Calculated properties

Calculations on Hf_{La} in orthorhombic LiLaSnP₂ in Pmmm (doped with 25% hafnium) with DFT-PBEsol yield a lattice parameter a of 3.940 Å, a unit cell dimension b of 3.856 Å, a lattice constant c of 6.488 Å, an average bond length at the dopant site (8 nearest neighbors) of 2.826 Å and a lattice volume change on a per-atom basis of -3.688 %.
With DFT-PBEsol, we obtain for Ga substituting for Si in zinc-blende SiGe in F-43m (3.7% Ga) a lattice parameter a of 5.562 Å, an average bond length at the dopant site (4 nearest neighbors) of 2.425 Å and a lattice volume change on a per-atom basis of 0.244 %.
Calculations on rutile TiO₂ with DFT (LDA) yield a lattice parameter a of 4.555 Å, a lattice constant c of 2.923 Å, a density of 4.375 g/cm³, an average nearest-neighbor distance ⟨dNN⟩ of 1.932 Å and a shortest interatomic distance of 1.932 Å. In experiments on it, a = 4.584, c = 2.953 Å (rutile) and the density is 4.25 g/cm³ (rutile, synthetic).
With DFT-PBEsol, we obtain for hexagonal AuAg₃ in P6₃/mmc a lattice parameter a of 5.728 Å, a lattice constant c of 4.714 Å, a density of 12.91 g/cm³, an average nearest-neighbor distance ⟨dNN⟩ of 2.863 Å and a shortest interatomic distance of 2.863 Å.
With DFT-PBE, we obtain for tetragonal EuY₂Se₄ in I4̄2d a lattice parameter a of 8.847 Å and a lattice constant c of 8.792 Å.
Calculations on Si2GeSn in R3m with DFT-PBEsol yield a lattice parameter a of 4.064 Å, a lattice constant c of 20.11 Å, a density of 4.289 g/cm³, an average nearest-neighbor distance ⟨dNN⟩ of 2.446 Å and a minimum interatomic distance excluding H atoms of 2.389 Å.
Calculations on Bi_{Ge} in trigonal Si₂CGe in P3m1 (substituted fraction x = 1/9) with DFT-PBE yield a lattice parameter a of 3.484 Å, a lattice constant c of 6.012 Å, an average bond length at the dopant site (4 nearest neighbors) of 2.573 Å and a lattice volume change on a per-atom basis of 2.304 %.
With DFT-PBE, we obtain for N_{S} in cubic ordered LaSe₀.₇₅S₀.₂₅ in Pm3̄m (substituted fraction x = 1/4) a lattice parameter a of 6.031 Å, an average bond length at the dopant site (6 nearest neighbors) of 2.726 Å and a lattice volume change on a per-atom basis of -1.170 %.
Calculations on monoclinic SnPb₃ in Cm with DFT-PBE yield a lattice parameter a of 8.524 Å, a unit cell dimension b of 4.908 Å, a lattice constant c of 8.553 Å, a density of 7.283 g/cm³, an average nearest-neighbor distance ⟨dNN⟩ of 2.992 Å and an average bond length from Pb to its 4 closest atoms of 3.024 Å.
With DFT-PBE, we obtain for a thin (010)-oriented layer of BaScGeSi (thickness ≈ 8 Å, indices referred to the ordered cell) a lattice parameter a of 3.868 Å, a unit cell dimension b of 13.18 Å, an average nearest-neighbor distance ⟨dNN⟩ of 2.753 Å and a thickness between the outermost atoms of 6.927 Å.
Calculations on Mn_{Fe} (next to 2 Co, 4 Fe and 6 Ni) in monoclinic Fe₂CoNi₂ in Cm (doped with 25% manganese) with DFT-PBE yield a lattice parameter a of 8.382 Å, a unit cell dimension b of 2.530 Å, a lattice constant c of 6.216 Å, an average bond length at the dopant site (12 nearest neighbors) of 2.551 Å and a lattice volume change on a per-atom basis of 1.104 %.
Calculations on Bi substituting for Se (next to 3 Sn) in TiSnSe4 in P-3m1 (25% Bi) with PBE+D3(BJ) yield a lattice parameter a of 3.595 Å, a lattice constant c of 12.84 Å, an average bond length at the dopant site (3 nearest neighbors) of 3.285 Å and a lattice volume change on a per-atom basis of 3.636 %.
With DFT-PBE, we obtain for orthorhombic ordered Zr₀.₅Ti₀.₅GeSi in F222 a lattice parameter a of 5.081 Å, a unit cell dimension b of 8.679 Å, a lattice constant c of 8.918 Å, a density of 5.751 g/cm³, an average nearest-neighbor distance ⟨dNN⟩ of 2.655 Å and a shortest interatomic distance of 2.642 Å.
Calculations on an atomically thin sheet of TaSnS₄ with DFT-PBEsol yield a lattice parameter a of 3.484 Å, a unit cell dimension b of 6.444 Å, an average nearest-neighbor distance ⟨dNN⟩ of 2.480 Å, a thickness between the outermost atoms of 2.883 Å and an average bond length from Ta to its 6 closest atoms of 2.466 Å.
With DFT-PBEsol, we obtain for Zn_{Ga} (next to 4 As) in monoclinic ordered Ga₀.₆Al₀.₄P₀.₆As₀.₄ in Cm (substituted fraction x = 1/9) a lattice parameter a of 6.755 Å, a unit cell dimension b of 3.900 Å, a lattice constant c of 16.21 Å, an average bond length at the dopant site (4 nearest neighbors) of 2.407 Å and a lattice volume change on a per-atom basis of -0.324 %.
Calculations on monoclinic LiAgTa₂Te₆ in C2/m with DFT-PBEsol yield a lattice parameter a of 15.27 Å, a unit cell dimension b of 3.658 Å, a lattice constant c of 8.840 Å, a density of 8.359 g/cm³, an average nearest-neighbor distance ⟨dNN⟩ of 2.777 Å and a cell angle beta (conventional cell) of 90.85 °.